- CrTi3S8 in R-3m: r²SCAN+rVV10 shear modulus 17.2 GPa, Young's modulus 44.9 GPa, Poisson ratio 0.31, density 3.23 g/cm³, hydrostatic bulk modulus 30.1 GPa, universal anisotropy index 10
- CaTi2Bi2O in P4/mmm: DFT-r2SCAN (remark: elastically unstable) density 7.07 g/cm³
- Rh2O3 in R-3c, No. 167: DFT-r2SCAN shear modulus 112 GPa, Young's modulus 293 GPa, Poisson ratio 0.31, density 7.97 g/cm³, hydrostatic bulk modulus 250 GPa, universal anisotropy index 0.71; vs measured: density 8.2 g/cm³ (rhombohedral)
- Zr8C3O2 in C2/m, No. 12: DFT-r2SCAN formation energy -1.36 eV per atom
- MgMnPt6 in P4/mmm: DFT-r2SCAN calculated band gap with spin-orbit coupling 0.00 eV
- RbBe2UCl8 in R-3, No. 148: r²SCAN+U other spins edge below the valence band top 1.86 eV, other spins edge above the conduction band bottom 0.72 eV
- NbON in P2_1/m, No. 11: DFT-r2SCAN mean Bader basin volume (Nb) 9.3 Å³, mean Bader basin volume (O) 11.6 Å³, mean Bader basin volume (N) 11.5 Å³
- Sc4RhAg3 in P4/mmm, No. 123: DFT-r2SCAN states at the Fermi level per eV per atom of its element (Sc 3d) 0.84, states at the Fermi level per eV per atom of its element (Rh 4d) 0.56, states at the Fermi level per eV per atom of its element (Ag 4d) 0.074
- Ca2LaAg2Sn2 in R-3m: DFT-r2SCAN nearest neighbours (Ag–Sn) 2.80 Å, nearest neighbours (Ca–Sn) 3.19 Å, nearest neighbours (La–Ag) 3.49 Å
- Ta3Mn4Al in P4/mmm, No. 123: DFT-r2SCAN (remark: metallic, and in good metals electrons carry most of the heat) bulk over shear modulus 1.80, longitudinal sound speed 5.20 km/s, transverse sound speed 2.94 km/s, mean sound speed 3.27 km/s, Debye temperature 399 K, minimum lattice thermal conductivity 1.0 W/(m K)
- Ca5AgAu4 in P4/mmm, No. 123: DFT-r2SCAN bulk modulus 52 GPa
- RbPaOCl4 in C2/m, No. 12: r²SCAN+rVV10 energy above hull 0.0 meV/atom, cohesive energy 4.88 eV/atom, density 4.19 g/cm³, formation energy with spin-orbit coupling -2.637 eV/atom
- BiVO4 in Cmcm: DFT-r2SCAN formation energy -2.06 eV per atom
- Mg2Au2Sb in P4/mbm: DFT-r2SCAN calculated band gap 0.00 eV
- Na2LaYS4 in P2/m, No. 10: DFT-r2SCAN volume 24.1 Å³ per atom
- FeAl2O4 in Imma: r²SCAN+U distance to the next valence band of its spin 0.00 eV
- Ti4GaAl5 in P4/m, No. 83: DFT-r2SCAN interband ε2 (0.5 eV) 67, interband ε2 (0.75 eV) 45, interband ε2 (1 eV) 31, interband ε2 (1.25 eV) 29, interband ε2 (1.5 eV) 27, interband ε2 (2 eV) 18
- Tl2IrF6 in P-3m1, No. 164: DFT-HSE06 sizes of the largest moments within atomic spheres (Ir) 0.54 μB
- Cs3Rh2O6 in R-3, No. 148: DFT-r2SCAN mean Bader basin volume (Cs) 34.3 Å³, mean Bader basin volume (Rh) 11.1 Å³, mean Bader basin volume (O) 14.9 Å³
- β′-As2Te3 in P2_1/m, No. 11: DFT-HSE06 calculated least direct gap 0.66 eV; vs measured: As2Te3 (C2/m): band gap 1.0 eV (298 K)
- PdAuF5 in P-1, No. 2: r²SCAN shifted to the HSE06 gap refractive index at 589 nm (at 58° from a) 2.05, refractive index at 589 nm (at 35° from c) 2.62, refractive index at 589 nm (at 37° from b) 2.77
- TiP2S8 in P-4n2: r²SCAN+rVV10 shifted to the HSE06 gap refractive index at long wavelengths 2.40, electronic permittivity 5.74, refractive index at 589 nm 2.61, birefringence at long wavelengths 0.126, birefringence at 589 nm 0.094, onset of direct absorption at 1 per μm 2.18 eV
- BaSrInWO6 in C2/c: r²SCAN+U field gradient Vzz (W) 5.62 ×10²¹ V/m², field gradient's asymmetry (W) 0.37
- LaY3Ag2 in P4/mmm, No. 123: DFT-r2SCAN (remark: metallic, and in good metals electrons carry most of the heat) bulk over shear modulus 2.02, longitudinal sound speed 3.57 km/s, transverse sound speed 1.95 km/s, mean sound speed 2.17 km/s, Debye temperature 214 K, minimum lattice thermal conductivity 0.45 W/(m K)